Simulation summary

trigonal GeSi₁₀C in P3m1, trigonal, biaxially strained by -3% in the (0001) plane, cell otherwise fixed by GFN1-xTB (tight binding) => E_strain 28.31 meV/atom, mean in-plane stress σ_∥ (positive = tensile) -7.579 GPa
tetragonal Ba₂InO₃F in P4/nmm, tetragonal by GGA-PBEsol => average volume per atom 17.0 Å^3/atom
trigonal ZrW₅N₆ in P-3m1, trigonal by PET-OMAD-S (machine-learned potential) => formation energy per atom -0.28 eV per atom
MoRuNiAl in F-43m by r²SCAN => lowest zone-center optical phonon frequency (negative if imaginary) 141.8 1/cm